Calculated properties

With PET-OMat-S (machine-learned potential), we obtain for orthorhombic WMo2VTe8 [Pmm2] (remark: doubtful: it includes the strain energy of another functional's geometry) an E_f of -0.23 eV/atom.
With r2SCAN meta-GGA, we obtain for monoclinic Lu2TaNbO8 [P2] (remark: doubtful: it includes the strain energy of another functional's geometry) an E_f of -3.47 eV/atom.